Simulation summary

LAK on r2SCAN geometries predicts that an O atom (bonded to 2 In and 2 Zn at 2.04 to 2.22 Å) in a-InGaZnO$_4$ (cooling rate 3 K/ps) (pristine structure from quench run 3) (remark: such values missed their lab check; a learned potential made the glass; the sign means little, as η is near 1) has a nuclear quadrupole coupling constant C_Q of ¹⁷O of 1.61 MHz.